Crystal & Symmetry & System & Method & Remark & Result \\
\hline
Rb2TiCl4Br2 & I4/mmm & - & r2SCAN & - & formation energy per atom -2.02 eV atom⁻¹ \\
VFe2Pt2 & C2/m & (001) surface, 8.5 Å film & r2SCAN & doubtful & DOS near EF (about ±0.2 eV) 0.737 states/eV per atom; spin polarization near EF -43.13 %; largest atomic spin magnetic moment 3.104 μB \\
Ti-Ru compound Ti2Ru & I4/mmm & (1 0 0)-oriented surface, 6.1 Å film & HSE06 & - & work function φ 3.48 eV \\
Zr3N2 (zirconium nitride) & R-3c & (0001)-oriented surface, 5.2 Å film & PET-MAD-S 1.6 (machine-learned potential) & - & surface energy per unit area 2.58 J/m2 \\